crystal  case  theory  remark  activation barrier (from the adsorbed state) [eV]  transition-state energy (relative to the separated reactants) [eV]  reverse barrier (from the adsorbed products) [eV]
α-cristobalite SiO2(101) surface with 4.9 single silanols/nm²  etch step (*CH2)Si(CH3)3 + HF(g) → *CH3 + SiF(CH3)3(g) (HF breaking the last Si-C back bond), simulation box with 1.63 nm² in-plane area  rev-vdW-DF2//r2SCAN+rVV10  r2SCAN+rVV10 missed its lab check on barriers  1.30  0.67  2.45